First-principles data

* model 2 of an amorphous SiO2 film on amorphous InGaZnO4, O atom (bonded to 2 Si at 1.60 to 1.64 Å with an angle of 123°; 3.5 Å from the defect's centre; 5.9 Å into the amorphous SiO2 from the other interface) at an O vacancy (charge 0; 5.7 Å into the amorphous SiO2 from the interface) in a stack: r2SCAN ΔSCF on HSE06 geometries (remark: atoms' shifts narrowly missed their lab check; one small model of the interface; includes this model's interface dipole) O 1s binding energy shift relative to the average inside the defect-free amorphous InGaZnO4 1.37 eV
* monoclinic hafnium dioxide, (Mg_Hf + Sc_Hf) complex, charge -1, atom: O with 1 O at 1.50 Å, 1 Mg at 2.05 Å and 1 Hf at 2.20 Å, 2.1 Å from the defect: PBEsol ΔSCF on r2SCAN geometries (remark: such values missed their lab check; less sure, as charge may have moved towards the hole) O 1s core-level shift relative to the same site in the perfect crystal 1.78 eV, ΔEB(O 1s) relative to the perfect-crystal O site average 1.54 eV